Within r²SCAN, tetragonal Fe6VGe (P4/mmm, no. 123) is found to have a maximum magnetic moment on an individual atom of 2.79 Bohr magnetons, a μ0M of 1.54 T and a magnitude of the spin polarization at the Fermi level of 54 %.
orthorhombic Rh48W15Ca (Fmm2, no. 42) was studied in r²SCAN, where its net spin moment equals 0.00 Bohr magnetons per atom.
Bi2Te3-type In2Te3 (R-3m, no. 166) was studied in r2SCAN+rVV10, where its bulk modulus B equals 35 GPa.
orthorhombic LaCa5GeSbN2 (1 2 0) (Pmmm, no. 47) was studied in r²SCAN, where its work function equals 2.96 eV.
pyrochlore Ir2Y2O7 was studied in r²SCAN, where its E_form equals -2.31 eV/atom.
Within r²SCAN, orthorhombic RhW (0 0 1) (Pmma, no. 51) (remark: on (001), next to Rh and W) is found to have an energy barrier for dissociating gaseous N2 on the surface (r²SCAN) of 0.57 eV, a dissociation barrier of adsorbed N2 (r2SCAN) of 1.01 eV, a r²SCAN transition state energy for dissociative chemisorption of N2 of 0.572 eV and a r2SCAN dissociative adsorption energy of N2 (adjacent fragments) of 0.12 eV.
orthorhombic InSc4Se6 (Cmcm, no. 63) was studied in r2SCAN+rVV10, where its E_form equals -1.69 eV/atom.
The As_Se defect in orthorhombic ordered GeTe0.25Se0.75 (Pmn2_1, no. 31) was studied in the study of a defect (r2SCAN+rVV10, against HSE06's band edges), where its E_form (mid-gap Fermi level, growth conditions favoring the defect) equals 0.16 eV and its ΔHf of the defect at EF = E_VBM + Eg/2 on its energetically preferred site, in its most favorable growth limit equals 0.16 eV.
Within r²SCAN, orthorhombic ordered CsSe0.5S0.5 (0 1 3) (Imm2, no. 44) is found to have an E_surf of 0.13 J m-2.
The (100) surface of RbPaO3 (Pm-3m) was studied in the study of adsorption in HSE06 (starting from r2SCAN's structures), where its ΔE_ads(CO) at the HSE06 level equals -0.26 eV.
cubic HfSb (P2_13, no. 198) was studied in r2SCAN+rVV10, where its net spin moment equals 0.00 Bohr magnetons per atom.
Within r²SCAN, monoclinic CdCu2GeTe3Se (2 2 1) (Cm, no. 8) is found to have a semi-local DFT ionization potential (IP) of 4.90 eV and a semilocal electron affinity χ = E_vac − EC of 4.73 eV.
monoclinic SnHgAg2Te3S (Cm, no. 8) was studied in HSE, where its theoretical bandgap equals 0.56 eV.
tetragonal MoTaN (0 0 1) (P4/nmm, no. 129) was studied in r²SCAN, where its DFT-r2SCAN adsorption energy of atomic hydrogen equals -0.41 eV.
monoclinic Pt5Ge2 (0 1 0) (C2/c, no. 15) was studied in GGA-PBEsol, where its E_surf equals 1.42 J m-2.
The (311) surface of Ti3Zn3C (Fd-3m) was studied in r²SCAN, where its E_surf equals 2.20 J m-2.